Computed values

LiBaP (P-62m); PBEsol; E_form: -0.90 eV atom⁻¹